At the DFT-PBE level, rhombohedral InCu₃O₂ (0001) (R3̄m, No. 166) (9.8 Å thin film) shows an ionization potential of 4.5 eV.
According to DFT-PBEsol, rhombohedral ordered In₀.₅Al₀.₅As₀.₅Sb₀.₅ (112̄0) (R3m, No. 160) (4.3 Å thin film) has an ionization potential of 5.2 eV.